Computed values

monoclinic RuAs4 in P21/c / HSE06 / calculated band gap Eg: 0.7 eV
WMoGeSi3 in P4mm / PBE / electronic density of states near the Fermi level (within about 0.4 eV): 0.159 states/eV per atom
tetragonal PtNi2 in I4/mmm, (110) slab, 9.3 Å film / PBEsol / surface energy: 2.4 J m-2
ilmenite-type LiNbO3 in R-3 / PBEsol / elastic stiffness c44: 21.68 GPa / VRH Poisson's ratio: 0.304 / polycrystalline longitudinal sound velocity: 5.644 km/s / aggregate shear-wave velocity VS: 2.994 km/s / elastic Debye temperature θD: 447.6 K; vs lab value: LiNbO3 (R3c): Poisson's ratio = 0.25, longitudinal speed of sound = 6570 m/s, or 6.57 km/s, transverse speed of sound = 3.57 km/s, Debye temperature = 569.2 K (293 K, from elastic constants, Hill average from single-crystal elastic constants, resonance)
tetragonal CrFeAs in P4/nmm, (001) slab, 11.7 Å film / PBEsol (remark: doubtful) / average nearest-neighbor distance: 2.416 Å / height difference between the highest and lowest nuclei in the film: 9.320 Å / shortest interatomic distance d_min: 2.387 Å
hexagonal Zr2TiNb3 in P-6m2 / optB88-vdW (remark: doubtful: it includes the strain energy of another functional's geometry) / mixing enthalpy with respect to P-6m2 ZrTi2 and P-6m2 ZrNb2: 12.60 meV per atom
Ag, (111) slab, 11.7 Å film / PBE / work function Φ: 4.5 eV; vs lab value: work function = 4.5 eV (single crystal, (111) face, 298 K, UPS secondary electron cutoff)
trigonal ordered WS1.5Te0.5 in P3m1, Br_{S} center (site 3 of 3), 1 in 12 / r2SCAN+rVV10 (remark: doubtful: it includes the strain energy of another functional's geometry) / substitutional energy: 1.8 eV
tetragonal GaNO4 in I-4, (100) slab, 6.8 Å film / PBEsol / conduction band minimum below the vacuum level: 4.7 eV
orthorhombic InI in Cmcm, (001) slab, 4.7 Å film / r2SCAN / conduction band minimum below the vacuum level: 3.2 eV
tetragonal TaSi2 in I4/mmm / BLYP / D(EF): 0.282 states/eV per atom / mean Fermi speed: 7.670 10⁵ m/s
monoclinic PbZnO2 in P21/m, (010) slab, 5.5 Å film / PBEsol (remark: doubtful: the reference from which the result counts may be unsound) / surface energy: 0.4 J m-2